Simulation summary

compound  system  theory  remark  initial-state contribution to the O 1s binding energy shift from the average over O atoms in the defect-free film [eV]  initial-state O 1s core-level shift (CLS) from the same atom's binding energy in the pristine structure [eV]
amorphous InGaZnO4  O atom (bonded to 1 In, 1 Ga and 1 Zn; 3.11 Å from the defect) at an O vacancy holding one H (charge +1; as H on metal; the missing O was bonded to 3 In and 1 Zn; nearest metals Zn at 1.8 Å, In at 2.2 Å, In at 2.3 Å, In at 2.5 Å and Zn at 3.0 Å)  r2SCAN  not checked against measurements; a learned potential made the glass; without the cell's charged background, about 0.2 eV higher per unit of positive charge; with the core hole its sign may differ  0.06  0.10